Calculated properties

Formula & Method & Remark & Bond dissociation energy D_0 [eV] \\
\hline
gas-phase dissociation PtMe3(OH) → PtMe2(OH) + CH3 & r2SCAN-D4//ωB97X-D3(BJ) & not checked against measurements & 1.93 \\